HSE06-D3//r2SCAN+rVV10 run on NH₂/Ge(111):Cl, with each top-layer Ge bonded to a single Cl, associative (non-dissociative) adsorption at 0.80 nm⁻² (remark: not checked against measurements; distant slab atoms move, so it may depend on the cell's size) finished: binding energy to the surface (negative if bound) = -0.91 eV
transition-state theory with Eckart tunneling on ωB97M-V//ωB97X-D3(BJ) run on gas-phase oxidative addition Rh(EtCp)(CO) + CH3OH → RhH(CH3O)(EtCp)(CO) (remark: this method missed its lab check on rates; may be far slower at low pressure) finished: common logarithm of the high-pressure limiting rate coefficient in cm³ molecule⁻¹ s⁻¹ at 100 °C = -16.7, common logarithm of the high-pressure limiting rate coefficient in cm³ molecule⁻¹ s⁻¹ at 200 °C = -16.4, common logarithm of the high-pressure limiting rate coefficient in cm³ molecule⁻¹ s⁻¹ at 300 °C = -16.2, common logarithm of the high-pressure limiting rate coefficient in cm³ molecule⁻¹ s⁻¹ at 400 °C = -16.0
DD-r2SCAN run on β-Si3N4 (P63/m), P on Si's site next to interstitial O, net spin 1 μB at charge -2 and 0 μB at charge -3, in a metastable form at charge -3 (remark: one charge is never the lowest (negative U); one vibration describes it poorly; such barriers missed their lab check, and real ones can be far lower) finished: classical electron-capture energy barrier from the crossing of the configuration-coordinate curves, initial charge -2 = 0.46 eV, Marcus electron-capture barrier, q = -2 = 0.04 eV, nonradiative hole capture barrier in the Marcus approximation, charge state -3 before capture = 1.28 eV
BEEF-vdW on rescaled rev-vdW-DF2 geometries run on W_Al in NiAl(100) (Al-terminated, top-plane site) (remark: the same calculation in rev-vdW-DF2 missed its lab check on pure metals; the clean slab may be magnetic) finished: formation energy of substitutional W on the Al site (referenced to the elemental solids) = 2.65 eV
r²SCAN run on near-interface N interstitial in Si₄O₅N₂/Si(001), 1.5 Å into the Si from interface 2, bonded to 3 Si at charge +1, bonded to 2 Si at charge -1 (remark: one site in one model; includes a wider rearrangement of the stack; its rebonding leaves an atom further out short of a bond; the defect moves or rebonds away from this site; the same calculation in HSE06 missed its lab check) finished: effective correlation energy U_eff at charge state 0 = 0.27 eV
transition-state theory with Eckart tunneling on PW6B95-D3(BJ)//ωB97X-D3(BJ) run on gas-phase insertion Ti(N(CH3)2)2Cl2 + SiF2 → Ti(N(CH3)2)2(SiClF2)Cl (remark: the same calculation in ωB97M-V missed its lab check on rates; a lower saddle may exist; overstated, as the saddle lies below the reactants; may be far slower at low pressure) finished: common logarithm of the high-pressure limiting rate coefficient in cm³ molecule⁻¹ s⁻¹ at 100 °C = -11.7, common logarithm of the high-pressure limiting rate coefficient in cm³ molecule⁻¹ s⁻¹ at 200 °C = -12.5, common logarithm of the high-pressure limiting rate coefficient in cm³ molecule⁻¹ s⁻¹ at 300 °C = -13.0, common logarithm of the high-pressure limiting rate coefficient in cm³ molecule⁻¹ s⁻¹ at 400 °C = -13.3
r²SCAN run on Hf₀.₅Zr₀.₅O₂ (polar orthorhombic, No. 29) doped with Al and P on 6.25% and 6.25% of the cation sites respectively, unstressed, disorder represented by a single Hf₁₄Zr₁₄Al₂P₂O₆₄ quasirandom cell (remark: not checked against measurements; uncertain, as one strain is very soft) finished: Hill average of the bulk modulus, KH = 160 GPa, GH = 77 GPa
r2SCAN+rVV10 run on one adsorbed Y atom on an Rh(111) substrate (remark: this method missed its lab check on metal adatoms; the slab's magnetism may be an artefact) finished: adatom adsorption energy, E_ads = E(slab+atom) − E(slab) − E(atom) = -6.640 eV
PBEsol on rescaled r2SCAN geometries run on NbSi₂ (niobium disilicide) (P6₂22), P bound to the Si vacancy, P adjacent to 5 Nb and 7 Si, including the cost of creating the Si vacancy, relative to gas-phase P2 and pure silicon (remark: not checked against measurements) finished: heat of solution without zero-point correction = -1.27 eV, impurity solution energy after r2SCAN zero-point correction = -1.24 eV
ωB97M-V//r2SCAN+rVV10 run on fluorinated α-Al2O3(0001), with 10.2 F per nm², reaction Al* + 3 F* + NMe3(g) → Al vacancy + AlF3(NMe3)(g) at a top Al atom (originally bonded to 3 F and 3 O), in a rebuilt form of the surface, 1.37 nm² cell (remark: not checked against measurements; the surface has many rebuilt forms, and lower ones may exist) finished: overall reaction energy, normalized per atom removed = 2.60 eV
LAK on r2SCAN geometries run on indium gallium oxide (amorphous, 2 In per 1 Ga), In atom (bonded to 5 O at 2.07 to 2.24 Å), quenched, defect-free, sample ID 4 (remark: such values missed their lab check, which had only other elements; a learned potential made the glass) finished: C_Q(¹¹⁵In) = 275 MHz
r2SCAN+rVV10 run on BaTiO₃ perovskite, 1 Ba replaced by K and 1 Ti replaced by Ta, 8 formula units, SQS, no configurational averaging, zero stress, space group: Cm (remark: not checked against measurements) finished: average distance from Ta to its bonded neighbors = 1.994 Å, minimum Ta bond distance d_min = 1.961 Å, Ta effective coordination number = 6, max. Ta displacement from ideal site = 0.08 Å, max. O displacement from ideal site = 0.05 Å
PBEsol on HSE06 geometries run on baddeleyite-type hafnium oxide, W_Hf-Sn_Hf complex, charge -1, spin 1/2, about C1 symmetry, nucleus: O with 3 Hf at 2.09 to 2.20 Å and 1 Sn at 2.39 Å, 4.11 Å from the atom with the most spin (remark: this charge is never the stable one; may be spin-contaminated) finished: isotropic hyperfine interaction with the oxygen-17 nucleus = 30.5 MHz, electron–nuclear dipolar coupling constant T for ¹⁷O (A∥ = A_iso + 2T) = 2.96 MHz, ¹⁷O NQCC = -1.16 MHz, spin density integrated over the atom's Voronoi cell = -0.030 electrons
ωB97X-D3(BJ) run on reactant-side complex (gas-phase protolysis, WO₂Cl₂ + CH₃CH₂OH → WO₂(CH₃CH₂O)Cl + HCl), singlet state finished: r(W–Cl) of the scissile bond = 2.35 Å, Mayer bond order of the reaction's scissile W–Cl bond = 0.89, r(H–O) of the scissile bond = 0.97 Å, Mayer bond order of the reaction's scissile H–O bond = 0.93, d(W–O) for the bond formed by the reaction = 2.24 Å, W-O MBO (bond formed on reaction) = 0.35
r2SCAN with semicore states run on a-InGaZnO (In:Ga:Zn = 3:2:1), Ga atom (bonded to 5 O at 1.81 to 2.09 Å), quenched, defect-free, sample ID 4 (remark: such values missed their lab check; a learned potential made the glass) finished: C_Q(⁷¹Ga) = -28.0 MHz
PBEsol + non-self-consistent spin-orbit coupling on rescaled r2SCAN geometries run on Pt₂Si (diplatinum silicide) (I4/mmm), free-standing [110] nanowire (d = 0.65 nm), 12 atoms/cell, cell formula Pt₈Si₄, 300 K, I ∥ wire axis (remark: not checked against measurements; partly reconstructed from the ideal cut; very sensitive to the Fermi level) finished: Sharvin conductance at a Fermi-level offset of -0.2 eV = 2.16 G₀, Sharvin conductance at a Fermi-level offset of -0.1 eV = 1.46 G₀, Sharvin conductance at a Fermi-level offset of +0.1 eV = 2.44 G₀, Sharvin conductance at a Fermi-level offset of +0.2 eV = 2.94 G₀
RPBE run on F diffusion along the Σ11 (113)[1-10] symmetric tilt grain boundary in bcc W (remark: the same calculation in r2SCAN missed its lab check) finished: segregation energy from the energetically most favorable site in bulk tungsten (negative if exothermic) = -3.20 eV
PBEsol on HSE06 geometries run on c-indium oxide, Ga_In-Al_In complex, charge +1, spin 1/2, on the In site with 6 O at a mean 2.18 Å and the In site with 6 O at a mean 2.19 Å, about C1 symmetry, nucleus: Al with 6 O at 1.91 to 2.05 Å, part of the defect, 1.96 Å from the atom with the most spin finished: aluminum-27 nuclear quadrupole coupling eQV_zz/h = 4.03 MHz, spin density integrated over the atom's Voronoi cell = -0.006 electrons
DD-PBE0 on HSE06 geometries run on β-gallium oxide, Cᵢ defect, charge +1, spin 1/2, about C1 symmetry, nucleus: Ga with 6 O at 1.92 to 2.07 Å, 2.68 Å from the atom with the most spin (remark: this charge is never the stable one) finished: ⁶⁹Ga quadrupolar coupling constant CQ = -13.8 MHz, spin density integrated over the atom's Voronoi cell = 0.013 electrons
PBEsol ΔSCF on r2SCAN+rVV10 geometries run on α-cristobalite SiO₂(101) with 4.9 Q³ silanols/nm², C atom (bonded to H and 3 C; one of 3 alike) of intact adsorbed La(iPrCp)3, adsorbed at an areal density of 0.61/nm² (remark: not checked against measurements) finished: core-level C 1s binding-energy shift (relative to C bonded to H and 3 C in gaseous La(iPrCp)3, a mean over 3 such atoms) = -0.47 eV
rev-vdW-DF2 run on dissociation of adsorbed Hf(NH₃)F into adsorbed Hf(NH₂)F and H on the Hf/N-terminated HfN(100) surface (remark: this method missed its lab check; the barrier may be too low, as DFT didn't follow the whole path) finished: reaction barrier measured from the adsorbed reactant = 0.21 eV
r²SCAN run on bixbyite yttrium oxide, N_O-Al_Y complex, energetically preferred configuration in each charge state (remark: not checked against measurements) finished: ε(+2/0) − Ev = 1.41 eV, d(ET − EV)/dp, +2/0 level = -20 meV/GPa, pressure coefficient of EC − ε(+2/0) = 47 meV/GPa
HISS run on interstitial Cl in amorphous In-Ga-Zn oxide (In:Ga:Zn = 2:1:2), at a site where it rests at charge -1 as a chloride ion, with Cl bonded to Zn at 2.36 Å, Zn at 2.46 Å, In at 2.64 Å, Fermi level at the conduction band minimum, against ½Cl2 (remark: a learned potential made the glass; not checked against measurements; one site in one model) finished: ΔEf (charge -1) = -0.76 eV
harmonic transition-state theory on RPBE//rev-vdW-DF2 run on reaction Ru(C2H5)Cp(CO)2* → RuCp(CO)2* + C2H5* on Ru(10-15) precovered with 4.1 C2H5 per nm², supercell area of 1.69 nm² (remark: any barrier to entering the layer is left out; may be too fast, as any rise to the separated fragments isn't counted) finished: log10 of the reactive sticking coefficient at 300 °C, neglecting site blocking by the layer = -21.7
r2SCAN+rVV10 run on ZrO₂:In (Pca2₁, 6.25% cation-site substitution, 1.56% of O sites vacant for charge balance), ε = 0% (biaxial), (111) film, Zr₃₀In₂O₆₃ SQS supercell, uniform P reversal, oxygen moving across the cation planes via a Pbcm structure finished: volume per cation at the transition state = 33.67 Å^3, calculated energy gap (at the transition state) = 3.8 eV
r2SCAN+rVV10 run on β-ZrF₄(100) with one ZrF₄ adunit, ligand transfer F* + AlCl(CH3)2 → CH3* + AlFCl(CH3), which hands CH3 to the added Zr atom (originally bonded to 6 F), 1.54 nm² supercell finished: Bader charge of the reacting F atom at the transition state = -0.76 e, Bader charge of the reacting Zr atom at the transition state = 2.75 e, Bader charge of the reacting Al atom at the transition state = 2.47 e, Bader charge of the reacting C atom at the transition state = -0.67 e
r2SCAN+rVV10 run on TaCl₅ on hydroxylated wz-ZnO(10-10) (3.0 terminal OH, 3.0 bridging OH, 3.0 H₂O per nm²), associative (non-dissociative) adsorption at 0.75 nm⁻² (remark: a bond of the surface opens) finished: deformation energy of the substrate = 3.22 eV, adsorbate strain energy (distortion/interaction analysis) = 1.75 eV, interaction energy of the deformed adsorbate and surface = -7.55 eV, non-local dispersion part of the adsorption energy = -0.57 eV, change in zero-point energy upon adsorption = 0.01 eV, highest normal-mode wavenumber of the adsorbate in the harmonic approximation = 390 1/cm
RPBE run on Mg_2 supported on bare W₂N(001) with the tetragonal β-Mo₂N structure, no chemical reaction with the support (remark: the same calculation in r2SCAN+rVV10 missed its lab check; the heaped form may be barely stable, or a saddle; the surface is metastable, as it has a lower form) finished: energy of the non-flat (heaped or upright) geometry referenced to the flat-lying geometry = 1.53 eV
HSE06 run on N on Si's site near the interface of pseudomorphic Si0.75Ge0.25 on Si(001), Si side of interface 1, d = 0.3 Å (remark: one site in one model; shallow levels aren't counted) finished: lowest-energy charge state with the Fermi level at the Si₀.₇₅Ge₀.₂₅ valence band edge = 1 e, equilibrium charge state with EF at the conduction band edge of Si₀.₇₅Ge₀.₂₅ = -1 e
r2SCAN on HSE06 geometries run on AlN (aluminum nitride), Va_Al-Sc_Al complex, charge -2, spin 1/2, about C1 symmetry, nucleus: Al with 4 N at 1.87 to 1.90 Å, 1.87 Å from the atom with the most spin, the higher in isotropic coupling's size of 2 such (remark: the isotropic part lacks core polarization) finished: ²⁷Al isotropic hyperfine coupling constant = -29.4 MHz, ²⁷Al anisotropic hyperfine constant b (A∥ = a + 2b) = 1.00 MHz
ωB97M-V/SMD//B3LYP-D4 run on Si-O bond-breaking step in wet etching of a silylated oxide or low-k film by aqueous OH⁻ (cluster model Si(CH₂CH₂CF₃)(CH₃)₂-OSiH₃), associative attack at 1 molar etchant, with 3 more water molecules included explicitly (remark: this method missed its lab check; the change with temperature is unreliable) finished: ΔG‡ at 80 °C (maximum rise in G from the reactants or any prior minimum) = 81.6 kJ mol⁻¹, per-bond log10 TST rate (rate in s⁻¹) for 1 M etchant at T = 80 °C = 0.8
G0W0@ωB97X-D3(BJ)//ωB97X-D3(BJ) run on gaseous SiMe(NEt2), name: (diethylamido)(methyl)silicon finished: EB of occupied level 7 (numbered from the HOMO, degenerate levels grouped) = 13.9 eV, EB of occupied level 8 (numbered from the HOMO, degenerate levels grouped) = 14.3 eV, EB of occupied level 9 (numbered from the HOMO, degenerate levels grouped) = 15.0 eV, EB of occupied level 10 (numbered from the HOMO, degenerate levels grouped) = 15.2 eV, EB of occupied level 11 (numbered from the HOMO, degenerate levels grouped) = 16.2 eV, EB of occupied level 12 (numbered from the HOMO, degenerate levels grouped) = 17.1 eV